Computed values

Within DFT (r2SCAN), Ca2MgIrO6 (P2_1/c, #14) is found to have a quadrupole coupling size (Mg) of 1.53 MHz and a highest NQR line (Mg) of 0.427 MHz.
Within r2SCAN shifted to the HSE06 gap, Ca2BiNbO6 (Cmc2_1, #36) is found to have a refractive index at long wavelengths of 1.99, an electronic permittivity of 3.98, a refractive index at 589 nm of 2.04, a birefringence at long wavelengths of 0.094, a birefringence at 589 nm of 0.103 and a Abbe number of 30.
NaCuHfSe2S (Cmcm) was studied in r2SCAN shifted to the HSE06 gap, where its refractive index at long wavelengths equals 2.84, its electronic permittivity equals 8.08, its refractive index at 589 nm equals 3.15, its birefringence at long wavelengths equals 0.414, its birefringence at 589 nm equals 0.380 and its onset of direct absorption at 1 per μm equals 1.37 eV.
Within r2SCAN+rVV10, BaCd2SbP (P3m1, #156) is found to have a states at Fermi level with spin-orbit coupling of 0.006 per eV per atom.
Mg3HfZr12 (P4/mmm) was studied in DFT (r2SCAN), where its absorption of a small sphere in water (400 to 700 nm) equals 15 μm²/μm³ and its absorption of a small sphere in water (700 to 1350 nm) equals 4.1 μm²/μm³.
Within DFT (r2SCAN), Nb12PtZn3 (Pmmm, #47) is found to have a computed band gap of 0.00 eV.
Au3Bi4 (C2/m, #12) was studied in r2SCAN+rVV10, where its interband ε2 (0.5 eV) equals 131, its interband ε2 (0.75 eV) equals 85, its interband ε2 (1 eV) equals 64, its interband ε2 (1.25 eV) equals 48, its interband ε2 (1.5 eV) equals 34 and its interband ε2 (2 eV) equals 23.
Within DFT (r2SCAN), Li14MgSi4 (I-42d, #122) is found to have an electrons per atom (filled shells, Si 3p) of 4.3 and a band centre from the valence band top (filled shells, Si 3p) of -1.43 eV.
Within r2SCAN+U, FeGe2O4 (Imma, #74) is found to have an elastic constant (C11) of 160 GPa, an elastic constant (C12) of 79.5 GPa, an elastic constant (C13) of 122 GPa, an elastic constant (C22) of 252 GPa, an elastic constant (C23) of 117 GPa and an elastic constant (C33) of 259 GPa.
Gd6ZnSi2S14 (P3, #143) was studied in DFT (r2SCAN), where its nearest neighbours (Si–S) equals 2.09 Å, its nearest neighbours (Zn–S) equals 2.51 Å and its nearest neighbours (Gd–S) equals 2.76 Å.
La4Ir8P7 (P2_1/m, #11) was studied in DFT (r2SCAN), where its electrons per atom (filled shells, La 5d) equals 2.3, its band centre from the Fermi level (filled shells, La 5d) equals -3.25 eV, its electrons per atom (filled shells, La 4f) equals 0.2, its band centre from the Fermi level (filled shells, La 4f) equals -2.26 eV, its electrons per atom (filled shells, Ir 5d) equals 7.9 and its band centre from the Fermi level (filled shells, Ir 5d) equals -3.51 eV.
Sc5Si2S2 (Cmce, #64) was studied in DFT (r2SCAN), where its mean Bader charge (Sc) equals 1.44 e, its mean Bader charge (Si) equals -1.95 e and its mean Bader charge (S) equals -1.64 e.